Formula  System  Theory  Remark  Result
reaction NiCp(NO)* → Ni(NO)* + (Cp)* on Al/Ni-terminated NiAl(110) precovered with 22.4 Ni per nm²  0.94 nm² surface supercell  r2SCAN+rVV10//rev-vdW-DF2  the same calculation in rev-vdW-DF2 missed its lab check on clean surfaces' barriers; the surface itself rearranges; may include the slab's own magnetism; the layer rearranges into a higher form than its reference, and a lower one may exist; the clean surface was searched harder than the layer; only an estimate, as no saddle converged; it binds differently on the clean surface  transition-state energy relative to that on the clean surface, both referenced to the gas phase -2.56 eV
antiferrodistortive SrTiO3  Au atom occupying a Ti lattice site (Au_Ti), total magnetization (μB): 0 for q = -1, 1 for q = -2  HSE  one charge is never the lowest (negative U); depends on the cell's size; may include a distortion of the host itself; from an extrapolated curve; such barriers missed their lab check, and real ones can be far lower  classical activation energy for hole capture at charge -2, from the CC diagram 0.39 eV
bare (100) face of W  one impact of a neutral 25 eV He atom, normal incidence, impact line 0.55 Å from a top W atom and 1.49 Å from another W atom 1.5 Å below the top, slab at 0 K  RPBE molecular dynamics  not checked against measurements; the slab relaxed to another structure in this functional; one trajectory, not a mean  substrate broken-bond count (final state) 0.00
equilibrium [Pb(H2O)6]²⁺ + C10H12N2O8⁴⁻ ⇌ [Pb(C10H12N2O8)]²⁻ + 6 H2O in aqueous solution  ligand, in any protonation state: ethylenediaminetetraacetate  ωB97M-V/SMD//B3LYP-D4 with no outer waters  this method missed its lab check; the method's mean absolute error on like measurements is 9.3 log units  lg K for complex formation at 25 °C 40.1; standard Gibbs free energy of reaction at 25 °C -229.0 kJ mol⁻¹
Si(111)-(2×2) with adatoms, clean  reaction Si3H8(g) → SiH(SiH3)2* + H* (dissociative adsorption; SiH(SiH3)2 goes to the Si adatom and H to the Si rest atom) at an adatom and the nearest rest atom (bare Si and bare Si), 1.54 nm² surface cell  r2SCAN+rVV10  its k-points omit Γ, so the gap may be too wide  highest occupied level of the slab relative to the vacuum level before the reaction -5.12 eV; lowest unoccupied eigenvalue of the slab prior to the step (E_vac = 0) -4.34 eV
hydroxylated wurtzite ZnO(0001), with 5.6 bridging OH per nm²  C atom (in CHO2; bonded to H and 2 O) of the adsorbed product of the step OH* + HCOOH → O2CH* + H2O, coverage 0.92 per nm²  HSE06 ΔSCF on r2SCAN+rVV10 geometries  the slab has an unscreened polarization field; the slab's own field lowers the top's lines by roughly 0.2 eV against the substrate's; the product may have lower forms; less sure, as electrons probably drifted into a level that the hole pulls down  C 1s binding energy (referenced to the vacuum level of the adsorbate-free surface, calibrated to one measured line) 292.22 eV
aqueous [B(H2PO4)2(OH)(H2O)] complex  tetrahedral, singlet, ligand bound by 2 phosphoryl O, protonated at phosphoryl O ×4; ligand, in any protonation state: phosphate  ωB97M-V/SMD//B3LYP-D4 with no outer waters  -  WBO_min(B–O_P) 0.74; max B–O(phosphoryl, ligand) WBI 0.75; WBO(B–OH) 0.91; WBI for the B–O_water bond 0.59
Rh(CH2CHCH2)(CO)2 adsorbed on Si-terminated MnP-type RhSi(011) (axes b < a < c) precovered with 3.8 N(CH3)2 per nm²  1.58 nm² surface supercell  RPBE//rev-vdW-DF2  the same calculation in rev-vdW-DF2 missed its lab check on clean surfaces  adsorption energy, with more negative values meaning stronger binding 0.97 eV; change in E_ads with respect to the pristine surface (positive = less strongly bound) 2.01 eV